{"formula": "(101)-oriented alpha-cristobalite SiO2 with 4.9 Q3 Si-OH surface sites per nm²", "case": "band of the skeletal bend at Hf bonded to three Cl and two O (mixed with the torsion of OH bonded to Si; Hf-O stretch of OH bonded to two Hf; one mode per cell) at the reacting site after the step Hf-O-H* + HfCl4 → Hf-O-HfCl3* + HCl (earlier: HfCl4 binds at O-H and loses Cl as HCl, then H2O replaces the grafted group's Cl with OH, releasing HCl (three times)), cell area 1.6 nm²", "xc": "rev-vdW-DF2", "remark": "not checked against measurements; the product may have lower forms", "absolute IR intensity A per cell (E-field perpendicular to the surface) [km/mol]": 0.8}
{"formula": "Si(100)-p(2×2) (clean, buckled dimers)", "case": "band of the rock of CH3 bonded to N (the 3rd highest in wavenumber of 3 such; 2 modes per cell) at the reacting site after the step SiMe3(NMe2) → SiMe3* + NMe2*, cell area 1.2 nm²", "xc": "rev-vdW-DF2", "remark": "not checked against measurements; the product may have lower forms", "absolute IR intensity A per cell (E-field perpendicular to the surface) [km/mol]": 0.8}
{"formula": "adsorbate-free monoclinic HfO2(-111)", "case": "band of the symmetric N-C stretch of CH3 bonded to N (mixed with the rock of CH3 bonded to N; one mode per cell) at the reacting site after the step SiMe3(NMe2) → SiMe3* + NMe2*, cell area 1.3 nm²", "xc": "rev-vdW-DF2", "remark": "not checked against measurements; the product may have lower forms", "absolute IR intensity A per cell (E-field perpendicular to the surface) [km/mol]": 45}
{"formula": "β-Si3N4(0001) with 6.0 NH2/nm² and 6.0 NH/nm²", "case": "band of the bend of NH bonded to Hf and Si (mixed with the symmetric N-C stretch of CH3 bonded to N; one mode per cell) at the reacting site after the step N-H* + Hf(NMe2)4 → N-Hf(NMe2)3* + HNMe2, cell area 1.5 nm²", "xc": "PBEsol", "remark": "not checked against measurements; the product may have lower forms; rough, from few k-points", "I_IR per cell (in-plane, x + y) [km/mol]": 160}
{"formula": "OH-terminated α-Al2O3(0001) with 15.3 bridging OH nm⁻²", "case": "band of the rock of CH3 bonded to C (the lower in wavenumber of 2 such; 2 modes per cell) at the reacting site after the step O-H* + Hf(MeCp)2Me(OMe) → O-Hf(MeCp)2(OMe)* + CH4, cell area 1.4 nm²", "xc": "rev-vdW-DF2", "remark": "not checked against measurements; the product may have lower forms", "absolute IR intensity A per cell (E-field perpendicular to the surface) [km/mol]": 0.1}